{"compound": "an O vacancy in amorphous In-Zn oxide (In:Zn = 1:5)", "system": "150-atom sample no. 1", "method": "HISS + transition-state theory with r2SCAN prefactors", "remark": "a learned potential made the glass; not checked against measurements; the highest saddle's energy is only estimated; corrected for the glass's own relaxation", "activation energy of the defect's diffusivity (charge +2, 100 to 400 °C) [eV]": 1.38, "log10 of the diffusivity's Arrhenius prefactor in cm²/s (charge +2, 100 to 400 °C)": -0.9}
{"compound": "amorphous In-Zn oxide (In:Zn = 1:2)", "system": "O atom (bonded to 3 In and 1 Zn; 2.84 Å from the defect) at interstitial H (charge -1; as H on metal; nearest metals In at 1.9 Å, In at 1.9 Å, In at 3.1 Å, Zn at 3.1 Å and Zn at 3.2 Å)", "method": "r²SCAN", "remark": "not checked against measurements; a learned potential made the glass; usually not the lowest form at this charge; without the cell's charged background, about 0.2 eV higher per unit of positive charge; with the core hole its sign may differ", "initial-state O 1s binding-energy shift (relative to its element's mean in the defect-free film) [eV]": -0.16, "initial-state O 1s binding-energy shift (relative to the same atom without the defect) [eV]": -0.01}
{"compound": "CH3N(CH)CHCHNCH3 adsorbed on CoSi(100) exposing both Co and Si atoms", "method": "RPBE//rev-vdW-DF2", "remark": "the same calculation in rev-vdW-DF2 missed its lab check", "formation energy (against CH4(g), NH3(g) and H2(g)) [eV]": 7.08}
{"compound": "TiN(100) (clean surface)", "system": "reaction SiMe2(NMe2)2 → SiMe2(NMe2)* + NMe2* (SiMe2(NMe2)2 = bis(dimethylamino)dimethylsilane), 1.16 nm² cell", "method": "r2SCAN+rVV10", "remark": "this method missed its lab check on barriers", "activation barrier (from the adsorbed state) [eV]": 0.98, "transition-state energy (relative to the separated reactants) [eV]": -0.45}
{"compound": "amorphous In-Ga oxide (In:Ga = 1:1)", "system": "O atom (bonded to 2 In and 2 Ga; 3.17 Å from the defect) at interstitial H (charge +1; as a hydroxyl; nearest metals Ga at 2.4 Å, In at 2.6 Å, In at 2.6 Å, In at 2.9 Å and In at 3.2 Å)", "method": "LAK on r2SCAN geometries", "remark": "such values missed their lab check; a learned potential made the glass", "quadrupole coupling C_Q of ¹⁷O [MHz]": 3.47}
{"compound": "N vacancy near the interface, SiO2 on Si3N4", "system": "4.6 Å into the amorphous Si3N4 from interface 1, at a site bonded to 3 Si", "method": "HSE06", "remark": "one site in one model", "net spin moment (charge state +1) [μB]": 0.00, "shortest distance across the vacancy, Si-Si (charge state +1) [Å]": 2.42}
{"compound": "bare (100) face of copper", "system": "HfCl4 adsorbed, 1.01 nm² cell, gas at 10 Pa", "method": "transition-state theory on optB88-vdW//r2SCAN+rVV10", "remark": "not checked against measurements", "log10 of the equilibrium fractional coverage by the intact molecule, ignoring reactions (250 °C)": -2.8}
{"compound": "Cl monomer on monolayer WSe2", "method": "r2SCAN+rVV10", "remark": "not checked against measurements", "adsorption energy from the free atom (negative if bound) [eV]": -0.973}
{"compound": "non-crystalline SiO2 with 4.1 surface OH per nm²", "system": "reaction O-H* + SiMe3(NC4H8) → O-SiMe2(NC4H8)* + CH4 (first ligand exchange), 1.45 nm² cell", "method": "transition-state theory on ωB97M-V//r2SCAN+rVV10 with a CCSD(T) cluster correction", "remark": "r2SCAN+rVV10 missed its lab check on barriers; a barrierless path may exist; one patch of a glass that a learned potential made; the reference surface relaxed to a lower form", "log10 of the rate constant of crossing the barrier in s⁻¹ (from the adsorbed state, 100 °C)": -10.4, "log10 of the rate constant of crossing the barrier in s⁻¹ (from the adsorbed state, 200 °C)": -5.6, "log10 of the rate constant of crossing the barrier in s⁻¹ (from the adsorbed state, 300 °C)": -2.4, "log10 of the rate constant of crossing the barrier in s⁻¹ (from the adsorbed state, 400 °C)": -0.2}
{"compound": "Ir", "space_group": "Fm-3m", "system": "He trapped at a vacancy", "method": "RPBE on rescaled r2SCAN geometries", "remark": "not checked against measurements", "log10 of the vacancies per host atom needed to trap half of the He (100 °C)": -65.2, "log10 of the vacancies per host atom needed to trap half of the He (400 °C)": -35.6, "log10 of the vacancies per host atom needed to trap half of the He (800 °C)": -21.8}
{"compound": "reaction C2H4* + O* → CH2CH* + OH* on the Mo(321) surface", "method": "harmonic transition-state theory on r2SCAN+rVV10//rev-vdW-DF2", "remark": "the same calculation in rev-vdW-DF2 missed its lab check on barriers", "log10 of the forward rate constant in s⁻¹ (200 °C, per site at unit coverages)": 0.0, "log10 of the forward rate constant in s⁻¹ (300 °C, per site at unit coverages)": 2.3, "log10 of the forward rate constant in s⁻¹ (400 °C, per site at unit coverages)": 3.9, "log10 of the backward rate constant in s⁻¹ (300 °C, per site at unit coverages)": 4.4}
{"compound": "amorphous Ru50Ti50 with one Ti atom replaced by Cu", "system": "mean over sites", "method": "PBEsol on r2SCAN geometries", "remark": "not checked against measurements; a learned potential made the glass; only 1 site gave a value; sites were chosen for an easy hop of the host's atom", "binding energy to a neighbouring Ti vacancy (positive if they attract) [eV]": 0.05, "barrier to hop into a neighbouring Ti vacancy [eV]": 0.98}
{"compound": "Pd2In3", "space_group": "P-3m1", "method": "PBEsol", "remark": "not checked against measurements", "squared Drude plasma energy (along a) [eV²]": 36.9, "squared Drude plasma energy (along c) [eV²]": 22.7}
{"compound": "(O2)_i in amorphous In–Ga–Zn–O (In:Ga:Zn = 1:1:4)", "system": "at a site beside a void where it rests at charge 0 as a triplet O2 molecule, with O bonded to Zn at 2.44 Å, and O bonded to no metal, Fermi level at the conduction band minimum, against O2 gas", "method": "DD-PBE0", "remark": "a learned potential made the glass; not checked against measurements, and a related check on crystals missed; without dispersion; one site in one model", "formation energy (charge 0) [eV]": 1.09, "formation energy (charge -1) [eV]": -0.37, "formation energy (charge -2) [eV]": -1.11}
{"compound": "heavily sulfur-doped β-Ga2O3 (C2/m) with dopants occupying 5.56% of the oxygen sites (3.2×10²¹ atoms/cm³)", "system": "periodic array of neutral dopants, site beside 3 Ga (1 of them tetrahedral), at the undoped r2SCAN lattice, no spin-orbit coupling", "method": "TASK on r2SCAN geometries", "remark": "not checked against measurements", "shift of the conduction band edge on doping (aligned at the host's cores) [eV]": 0.252, "spectral weight kept by the conduction band edge [%]": 93, "share of the conduction band edge on S [%]": 2.7}
{"compound": "an O vacancy in amorphous In-Ga-Zn oxide (In:Ga:Zn = 2:1:2)", "system": "161-atom sample no. 5, Fermi level at the conduction band minimum, against ½O2", "method": "HSE06", "remark": "a learned potential made the glass; not checked against measurements", "formation energy at the most stable site (charge 0) [eV]": 2.37}